DFT results

We ran RPA+ on r2SCAN's orbitals on Zn migration by the interstitial mechanism in MoS2 (bulk 2H, charge 0) (remark: r2SCAN's gap at that k-point is only 0.25 eV in one structure, and the RPA is unsure at small gaps; this method missed its lab check) and found that its (0 0 1) in-plane migration barrier is 0.92 eV.

When O migration by the vacancy mechanism in HfO2 (monoclinic, charge +2) is calculated with RPA+ on r2SCAN's orbitals (remark: not checked against measurements), the single-hop energy barrier at the third-shortest hop distance of 2.65 Å is 0.92 eV.

We ran RPA+ on HSE06's orbitals on nitrogen vacancy migration in GaN (charge state +3) (remark: not checked against measurements) and found that its migration barrier for a second-nearest-neighbor hop of 3.18 Å is 2.52 eV.

We ran RPA+ on HSE06's orbitals on Ar migration by the interstitial mechanism in SiC (3C, charge 0) (remark: r2SCAN's value in the smaller cell, where this and the later corrections are taken, differs from the larger cell's by 0.23 eV; this method missed its lab check) and found that its migration energy barrier for 3D percolation is 1.64 eV.

When vacancy-mediated fluorine diffusion on the nitrogen sublattice in BN [P6$_{3}$/mmc] (hexagonal, charge state +3) is calculated with r2SCAN meta-GGA (remark: r2SCAN's barrier changed by -0.39 eV from the smaller supercell to the larger, so it may not be converged in the cell's size; The guest and the vacancy have formal charges of one sign, so they may repel, and be kept together only by the definition; At the highest saddle the closed shell isn't the lowest electronic state), the migration energy (E$_{m}$) for three-dimensional transport is 4.29 eV.

When oxygen vacancy migration in Mn$_{2}$O$_{7}$Y$_{2}$ [Fd-3m] (ion charge: -2, path: the easiest) is calculated with r2SCAN+U on a learned potential's paths, the activation barrier for hopping is 0.96 eV.

When Hf migration by the interstitial mechanism in AlN [P63mc] (wurtzite, charge +2) is calculated with r2SCAN meta-GGA, the energy barrier for migration within the (0 0 1) plane is 2.44 eV and the 3D migration energy E$_{m}$ (upper bound) is 2.53 eV.

We ran r2SCAN meta-GGA on interstitial silicon (Si$_\text{i}$) diffusion in Cu$_{2}$O [Pn-3m] (cuprite, charge state 0) (remark: The search reached its limit of time before it had tried every likely hop, so a lower path is likelier than usual; The lowest form's or the saddle's largest moves, in the smaller cell and then in HSE06, add up to over 0.8 Å, so HSE06's value is less sure) and found that its migration energy (E$_{m}$) for three-dimensional transport is 2.46 eV.